r2SCAN+rVV10 predicts that W(NtBu)2(NMe2)2 adsorbed on bare anatase TiO2(101) (intact molecule, surface coverage 0.52 nm^-2) has a net Bader charge on the adsorbate of 0.25 e and a vacuum level shift on adsorption of -0.95 eV. rev-vdW-DF2 predicts that an adlayer of dmbd on Ru(10-11) (0.93 nm² cell, dmbd: 2,3-dimethylbutadiene) has a work function (1.1 per nm²) of 4.22 eV, a mean Bader charge per adsorbate (1.1 per nm²) of -0.43 e, a work function (2.2 per nm²) of 3.67 eV, a mean Bader charge per adsorbate (2.2 per nm²) of -0.51 e, a work function (3.2 per nm²) of 3.42 eV and a mean Bader charge per adsorbate (3.2 per nm²) of -0.60 e. r2SCAN + SOC + Boltzmann transport predicts that Ni2ZrSi2 (I4/mmm) (remark: the same calculation in r2SCAN missed its lab check) has a phonon-limited resistivity at 673 K (along a) of 39.0 μΩ cm, a phonon-limited resistivity at 673 K (along c) of 21.2 μΩ cm and a phonon-limited resistivity at 673 K (averaged over directions) of 30.5 μΩ cm. scalar-relativistic MP2 gives the boron–sulfur neutral-atom pair in isolation (lowest-energy electronic solution found, head-on encounter, energy as ECM) (remark: not checked against measurements) a distance of closest approach (at 1 eV) of 1.209 Å, a distance of closest approach (at 3 eV) of 1.172 Å, a distance of closest approach (at 10 eV) of 1.079 Å, a distance of closest approach (at 30 eV) of 0.928 Å, a distance of closest approach (at 100 eV) of 0.679 Å and a distance of closest approach (at 300 eV) of 0.4603 Å. r2SCAN with semicore states gives an O atom (bonded to 4 Zn at 1.89 to 2.39 Å) in amorphous In-Zn oxide (In:Zn = 1:5) (defect-free, quenched sample 2) (remark: such values missed their lab check; a learned potential made the glass) a quadrupole coupling C_Q of ¹⁷O of 2.97 MHz. r2SCAN+rVV10 gives TaCl5 adsorbed on Si(111), with one H on each top Si atom (coverage 0.87 per nm², intact) a shortest bond from adsorbate Ta to surface H of 2.32 Å and a largest change in Ta-Cl bond length on adsorption of 0.045 Å. hybrid DFT (HSE06) predicts that Co_Al in rhombohedral AlF3 (remark: this method missed its lab check on levels) has a zero phonon line (electron capture at charge 0) of 5.65 eV, a relaxation energy (electron capture at charge 0) of 1.45 eV, a mean phonon energy (electron capture at charge 0) of 85 meV, a lower bound on the Huang Rhys factor (electron capture at charge 0) of 17.0, a classical barrier to nonradiative capture (electron capture at charge 0) of 3.04 eV and an emission peak if radiative (electron capture at charge 0) of 4.20 eV. ωB97M-V//ωB97X-D3(BJ) gives gaseous MoCl3(OMe)⁻ (quartet, anion of: trichloro(methoxo)molybdenum) (remark: the doublet is spin-contaminated, so the true gap may differ much) an electronic energy of the doublet relative to the quartet of 0.48 eV. B3LYP-D4/C-PCM with no outer waters predicts that [SnF6]²⁻ in aqueous solution (octahedral structure, 2S + 1 = 1) has a zero-point energy of 27.9 kJ/mol, a harmonic wavenumber of the symmetric stretch of the bonds to Sn of 528 cm-1 and a coordination number of Sn of 6. transition-state theory on r2SCAN+rVV10 gives HfCl4 adsorbed on (-111) facet of monoclinic HfO2 bearing 2.3 terminal and 2.3 bridging hydroxyl (OH) groups per square nanometer (1.31 nm² periodic slab model) (remark: not checked against measurements) a Arrhenius activation energy of molecular desorption (250 °C) of 2.92 eV, a log10 of the prefactor of molecular desorption in s⁻¹ (250 °C) of 17.7, a log10 of the rate constant of molecular desorption in s⁻¹ (150 °C) of -17.1, a log10 of the rate constant of molecular desorption in s⁻¹ (250 °C) of -10.5, a log10 of the rate constant of molecular desorption in s⁻¹ (350 °C) of -6.0 and a log10 of the rate constant of molecular desorption in s⁻¹ (450 °C) of -2.7. PBE0-D3(BJ)//ωB97X-D3(BJ) gives the reactant complex of the gas-phase protolysis NbF5 + CH3CH(CH3)OH → Nb(CH3CH(CH3)O)F4 + HF (singlet) (remark: not checked against measurements) an enthalpy at 298 K relative to the separated reactants of -93.5 kJ/mol. DFT (r2SCAN) gives an O atom (bonded to 4 In; 3.72 Å from the defect) at interstitial H (charge +1; as a hydroxyl; nearest metals Zn at 2.4 Å, Zn at 2.5 Å, Ga at 2.6 Å, In at 2.8 Å and Zn at 2.8 Å) in amorphous InGaZnO4 quenched at 270 K/ps (remark: not checked against measurements; a learned potential made the glass; includes a lasting rearrangement of the glass; without the cell's charged background, about 0.2 eV higher per unit of positive charge; with the core hole its sign may differ) an initial-state O 1s binding-energy shift (relative to its element's mean in the defect-free film) of 0.20 eV and an initial-state O 1s binding-energy shift (relative to the same atom without the defect) of 0.06 eV. rev-vdW-DF2 predicts that H loss from SiH3Cl* to give SiH2Cl* and H* on the Si-terminated (10-11) facet of hexagonal-phase MoSi2 (remark: not checked against measurements; a pose with a barely broken bond is lower) has a reaction energy (each species adsorbed separately) of -0.93 eV. PBE0-D3(BJ) gives the gas-phase reaction Zn(NEtMe)2 + H2O → Zn(NEtMe)(OH) + HNEtMe (remark: not checked against measurements) a reaction enthalpy at 298 K of -19.8 kJ/mol and a reaction entropy at 298 K and 1 bar of 39 J/(mol K). DFT (r2SCAN) predicts that cation-deficient wurtzite AlN with 2.08% of cation sites vacant to compensate Zr on 6.25% of cation sites (zero external stress, single Al44Zr3N48 SQS cell, lowest-lying free (unconstrained) switching path found, 48-f.u. cell) (remark: not checked against measurements) has a switching barrier of 77.2 meV per formula unit. scalar-relativistic r2SCAN gives the neon–krypton neutral-atom pair in isolation (energetically most favorable electronic state identified) a highest occupied orbital energy (2.8 Å apart) of -9.51 eV and a highest occupied orbital energy (3 Å apart) of -9.58 eV. DFT (r2SCAN) gives O at the (221)[1-10] Σ9 STGB of bcc Mo (number of solute atoms per unit GB area = 1.12 nm⁻²) (remark: this method missed its lab check) a segregation energy from its most stable site in bulk Mo (negative if bound) (most stable site) of -2.85 eV. DFT (r2SCAN) predicts that an In atom (bonded to 5 O; 3.40 Å from the defect) at interstitial H (charge -1; as a hydroxyl; nearest metals Ga at 2.2 Å, Zn at 2.2 Å, Ga at 2.5 Å, Zn at 2.6 Å and In at 3.1 Å) in non-crystalline In–Ga–Zn oxide with [In]:[Ga]:[Zn] = 4:2:3 (remark: such values missed their lab check, which had only other elements; a learned potential made the glass; metals trap two of the electrons, and in HSE06 such forms are almost never as stable as charge +1; includes a lasting rearrangement of the glass) has a quadrupole coupling C_Q of ¹¹⁵In of -295 MHz and a field-gradient asymmetry η of 0.77. r2SCAN with semicore states gives an In atom (bonded to 6 O at 2.06 to 2.39 Å) in non-crystalline In–Ga–Zn oxide with [In]:[Ga]:[Zn] = 4:1:1 (defect-free, melt-quenched sample 2) (remark: such values missed their lab check, which had only other elements; a learned potential made the glass) a quadrupole coupling C_Q of ¹¹⁵In of -191 MHz. PBEsol on HSE06 geometries predicts that Na_Ga in GaN (q = 0, S = 1, approx. Cs point group) has a net spin on all the Ga atoms of 0.00 electrons, a net spin on all the N atoms of 1.96 electrons and a net spin on all the Na atoms of 0.04 electrons. r2SCAN-D4//ωB97X-D3(BJ) predicts that the gas-phase dissociative ionization e⁻ + AlMe2(NHtBu) → AlMe(NHtBu)⁺ + CH3 + 2 e⁻ (remark: not checked against measurements) has a thermochemical threshold energy at 0 K of 9.18 eV. DFT (r2SCAN) predicts that S at the Rh(111)/N-terminated wurtzite AlN(000-1) coincidence interface (areal solute density 1/0.75 nm⁻², commensurate 4:3 surface cells, θ = 30°, ε(AlN) = -0.1%, -0.1%) (remark: this method missed its lab check; an idealized interface, with no sites tried inside the AlN) has a Rice-Wang change in the work of separation per solute atom (negative if embrittling) (solute on the Rh fracture surface) of -1.75 eV and a change in the work of separation per area (solute on the Rh fracture surface) of -0.37 J/m². rev-vdW-DF2 predicts that HF adsorbed on bare Nb(110) (coverage 0.81 per nm², reacted: split into F (on Nb) and H (on Nb), 1 F-H bond opened) (remark: the same calculation in r2SCAN+rVV10 missed its lab check; other products may be lower) has a reactive adsorption energy from the gas (negative if exothermic) of -2.86 eV. HSE06 + transition-state theory with r2SCAN prefactors gives H_i in a-Ga-Zn-O (Ga:Zn = 1:1) (simulation cell of 162 atoms, sample ID 2) (remark: a learned potential made the glass; the activation energy is too high, to judge by measurements) an activation energy of the defect's diffusivity (charge +1, 100 to 400 °C) of 1.14 eV and a log10 of the diffusivity's Arrhenius prefactor in cm²/s (charge +1, 100 to 400 °C) of -1.2. RPBE//r2SCAN+rVV10 gives the etch step CF3I(g) → CF3 (on 1 O and 1 Ti) + I (on 1 Ti) (CF3I breaking its C-I bond) on tetragonal SrTiO3(001) exposing a bare TiO2 surface plane (in-plane supercell area: 1.21 nm2) (remark: not checked against measurements) an activation barrier (from the adsorbed state) of 2.14 eV, a transition-state energy (relative to the separated reactants) of 2.38 eV, a reverse barrier of 3.83 eV and an overall barrier (largest rise from any state to a later one) of 2.38 eV. HSE06-D3//r2SCAN+rVV10 gives CF3I/hydroxylated α-Al2O3(0001), bridging OH density 15.3 nm⁻² (intact molecule, surface coverage 0.73 nm^-2) (remark: not checked against measurements) an adsorption energy (negative if bound) of -0.64 eV. DFT (PBEsol) gives H interstitial at the 60° 1/2⟨110⟩ dislocation in Rh (Fm-3m) (slip vector 1/2⟨110⟩ on (111), line sense along ⟨110⟩, one defect per 8.0 Å of dislocation length) (remark: the same calculation in r2SCAN missed its lab check in other metals) a binding energy to the dislocation (positive if they attract) of 0.24 eV. LAK on r2SCAN geometries predicts that a Ga atom (bonded to 5 O at 1.87 to 2.12 Å) in non-crystalline In–Ga–Zn oxide with [In]:[Ga]:[Zn] = 3:2:1 (defect-free, melt-quenched sample 1) (remark: such values missed their lab check; a learned potential made the glass) has a quadrupole coupling C_Q of ⁷¹Ga of -14.8 MHz. PBE0-D3(BJ) gives gaseous Sc(OiPr)3 a Sc-O distance (centre to ligand) of 1.870 Å, an intrinsic atomic orbital charge on the central Sc of 1.41 e and a Bader charge on the central Sc of 2.10 e. LC-ωPBE-D3(BJ)/SMD//B3LYP-D4 with no outer waters and a literature proton hydration energy predicts that the dissociation of [Sn(NH3)(H2O)5]²⁺ into [Sn(NH3)(OH)(H2O)3]⁺, H2O and H⁺ in water (remark: the same calculation in ωB97M-V/SMD missed its lab check; the method's mean absolute error on like measurements is 4.1 log units) has a pKa at 25 °C of 1.0. LAK on r2SCAN geometries predicts that a Zn atom (bonded to 4 O; 2.95 Å from the defect) at an O vacancy holding one H (charge -1; as H on metal; the missing O was bonded to 4 Zn; nearest metals Zn at 1.9 Å, Zn at 2.1 Å, Zn at 2.1 Å, Zn at 2.8 Å and Zn at 3.0 Å) in amorphous In-Ga-Zn oxide (In:Ga:Zn = 1:1:4) (remark: such values missed their lab check; a learned potential made the glass; it may ionize in a larger cell; metals trap two of the electrons, and in HSE06 such forms are almost never as stable as charge +1) has a quadrupole coupling C_Q of ⁶⁷Zn of -13.5 MHz. r2SCAN+rVV10 gives an O atom (in C6H18N3O3Sn; bonded to O and C; accepting an H bond from O) of the adsorbed product of the step O-Sn(NMe2)3* + O3 → O-Sn(NMe2)2(NMeCH2-OOOH)* (earlier: Sn(NMe2)4 binds at O-H and loses NMe2 as HNMe2) on α-cristobalite SiO2(101) with 4.9 single silanols per nm² (coverage 0.61 per nm²) (remark: the product may have lower forms) a bond length O-O of 1.45 Å, a bond length O-C of 1.46 Å, a hydrogen-bond length from H to its acceptor (accepted from O) of 2.13 Å and a height above the adsorbate-free surface's top heavy atom of 1.6 Å.